Simulation summary

PBEsol+DMFT at 600 K, paramagnetic gives Li2Fe3SbO8 in P63mc a largest instantaneous local moment along one axis by DMFT of 4.74 μB, a paramagnet's largest lasting local moment along one axis by DMFT of 4.7 μB and a gap of the paramagnet by DMFT of 3.1 eV.

PBEsol+DMFT at 600 K, paramagnetic gives TcLi2Br6 in R-3, No. 148 a largest instantaneous local moment along one axis by DMFT of 3.06 μB and a paramagnet's largest lasting local moment along one axis by DMFT of 2.8 μB.

PBEsol+DMFT at 600 K, paramagnetic predicts that Cr2NiLi3O6 in P-1, No. 2 has a largest instantaneous local moment along one axis by DMFT of 3.04 μB, a paramagnet's largest lasting local moment along one axis by DMFT of 2.9 μB and a gap of the paramagnet by DMFT of 2.4 eV.

PBEsol+DMFT at 600 K, paramagnetic predicts that FeCaSi2O6 in C2/c, No. 15 has a largest instantaneous local moment along one axis by DMFT of 3.88 μB, a paramagnet's largest lasting local moment along one axis by DMFT of 3.9 μB and a gap of the paramagnet by DMFT of 3.5 eV.

PBEsol+DMFT at 600 K, paramagnetic gives MnBa2TeO6 in Fm-3m, No. 225 a largest instantaneous local moment along one axis by DMFT of 4.81 μB, a paramagnet's largest lasting local moment along one axis by DMFT of 4.8 μB and a gap of the paramagnet by DMFT of 2.1 eV.

PBEsol+DMFT at 600 K, paramagnetic gives MnLu2Se4 spinel a largest instantaneous local moment along one axis by DMFT of 4.82 μB, a paramagnet's largest lasting local moment along one axis by DMFT of 4.8 μB and a gap of the paramagnet by DMFT of 1.8 eV.

PBEsol+DMFT at 600 K, paramagnetic gives NiKO2 in C2/m, No. 12 a largest instantaneous local moment along one axis by DMFT of 1.35 μB, a paramagnet's largest lasting local moment along one axis by DMFT of 1.1 μB and a gap of the paramagnet by DMFT of 1.5 eV.

PBEsol+DMFT at 600 K, paramagnetic predicts that cubic quadruple perovskite Mn7CaO12 has a largest instantaneous local moment along one axis by DMFT of 4.03 μB, a paramagnet's largest lasting local moment along one axis by DMFT of 4.0 μB and a paramagnet's gap by DMFT of 0.0 eV.